bulk Ga2O3 (C2/m), etch reaction 1/2 Ga2O3(s) + 3 HCl(g) + pyridine(g) → GaCl3(py)(g) + 1.5 H2O(g) (py = pyridine); ωB97M-V//r²SCAN+rVV10 (remark: only r2SCAN+rVV10 has a lab check's verdict); overall reaction energy per atom removed: -1.50 eV
MgCl2 bulk (R-3m), etch reaction MgCl2(s) + THF(g) → MgCl2(THF)(g); r²SCAN+rVV10; overall reaction energy per atom removed: 1.35 eV
5-coordinated surface site of ScF3 (100), reaction Sc* + 3 F* + 2 CH3OH(g) → Sc vacancy + ScF(OCH3)2(g) + 2 HF(g) at a top Sc atom (originally bonded to 5 F), lateral cell area of 1.62 nm²; rev-vdW-DF2//r²SCAN+rVV10 (remark: r2SCAN+rVV10 missed its lab check on which materials etch; the vacancy's form may be peculiar to r2SCAN+rVV10); overall reaction energy per atom removed: 6.02 eV
surface site with coordination number 5 on α-AlF3(01-12), reaction Al* + 3 F* + H(Me2amd)(g) → Al vacancy + AlF2(Me2amd)(g) + HF(g) (Me2amd = N,N'-dimethylacetamidinate) at a top Al atom (originally bonded to 5 F), lateral cell area of 1.92 nm²; r²SCAN+rVV10 (remark: this method missed its lab check on which materials etch); overall reaction energy per atom removed: 5.28 eV
(101) facet of anatase TiO2, fluorinated with 10.3 F per nm², reaction Ti* + 4 F* + 4 Al(CH3)3(g) → Ti vacancy + Ti(CH3)4(g) + 4 AlF(CH3)2(g) at a top Ti atom (originally bonded to 4 O and 2 F), lateral cell area of 1.16 nm²; RPBE//r²SCAN+rVV10 (remark: r2SCAN+rVV10 missed its lab check on which materials etch); overall reaction energy per atom removed: 2.14 eV
CoCl2(10-14), reaction Co* + 2 Cl* + HNMe2(g) → Co vacancy + CoCl(NMe2)(g) + HCl(g) at a top Co atom (originally bonded to 5 Cl), 1.49 nm² cell; ωB97M-V//r²SCAN+rVV10 (remark: r2SCAN+rVV10 missed its lab check on which materials etch); overall reaction energy per atom removed: 4.19 eV
bulk ZnCl2 (Pna21), etch reaction ZnCl2(s) + 2 HNMe2(g) → Zn(NMe2)2(g) + 2 HCl(g); ωB97M-V//r²SCAN+rVV10 (remark: only r2SCAN+rVV10 has a lab check's verdict); overall reaction energy per atom removed: 4.18 eV
MgF2 bulk (P42/mnm), etch reaction MgF2(s) + Hhfac(g) → MgF(hfac)(g) + HF(g); r²SCAN+rVV10; overall reaction energy per atom removed: 3.46 eV
bare a-Al2O3 slab, reaction Al* + 3 CH3COOH(g) → Al vacancy holding 3 H + Al(CH3COO)3(g) at a top Al atom (originally bonded to 3 O), lateral cell area of 1.11 nm²; HSE06-D3(BJ)//r²SCAN+rVV10 (remark: r2SCAN+rVV10 missed its lab check on which materials etch; one patch of a glass that a learned potential made); overall reaction energy per atom removed: -2.87 eV
NiCl2(10-14), reaction Ni* + 2 Cl* + dmpe(g) → Ni vacancy + NiCl2(dmpe)(g) (dmpe = 1,2-bis(dimethylphosphino)ethane) at a top Ni atom (originally bonded to 5 Cl), lateral cell area of 1.44 nm²; RPBE//r²SCAN+rVV10 (remark: not checked against measurements; another spin state is close in energy); overall reaction energy per atom removed: -1.10 eV
InF3 bulk (R-3c), etch reaction InF3(s) + 2 C2H6(g) → InF(C2H5)2(g) + 2 HF(g); RPBE//r²SCAN+rVV10 (remark: only r2SCAN+rVV10 has a lab check's verdict); overall reaction energy per atom removed: 3.42 eV
F-covered bixbyite In2O3(111) with 3.4 F atoms per nm², reaction In* + 3 F* + 2 NH3(g) → In vacancy + InF3(NH3)2(g) at a top In atom (originally bonded to 3 O and 3 F), lateral cell area of 1.78 nm²; RPBE//r²SCAN+rVV10 (remark: not checked against measurements); overall reaction energy per atom removed: 1.90 eV
ZnO bulk (P63mc), etch reaction ZnO(s) + 2 HCl(g) + CH3CN(g) → ZnCl2(CH3CN)(g) + H2O(g); r²SCAN+rVV10; overall reaction energy per atom removed: -0.56 eV
bulk GaF3 (R-3c), etch reaction GaF3(s) + 3 CH3OH(g) → Ga(OCH3)3(g) + 3 HF(g); rev-vdW-DF2//r²SCAN+rVV10 (remark: only r2SCAN+rVV10 has a lab check's verdict); overall reaction energy per atom removed: 2.95 eV
CaF2(111), reaction Ca* + 2 F* + CH4(g) → Ca vacancy + CaF(CH3)(g) + HF(g) at a top Ca atom (originally bonded to 7 F), lateral cell area of 1.52 nm²; ωB97M-V//r²SCAN+rVV10 (remark: r2SCAN+rVV10 missed its lab check on which materials etch); overall reaction energy per atom removed: 9.32 eV
ZrO2 bulk (P21/c), etch reaction ZrO2(s) + 4 HCOOH(g) → Zr(HCOO)4(g) + 2 H2O(g); rev-vdW-DF2//r²SCAN+rVV10 (remark: only r2SCAN+rVV10 has a lab check's verdict); overall reaction energy per atom removed: 0.65 eV